First-principles data

| Compound | Case | Method | Remark | Segregation energy from a substitutional site in bulk Rh (negative if bound) [eV] |
|---|---|---|---|---|
| Mo at the Σ7 (321)[-111] symmetric tilt grain boundary in fcc Rh | substituting on the most compressed Rh site, one solute atom per 0.81 nm² | DFT (r2SCAN) | this method missed its lab check | -0.02 |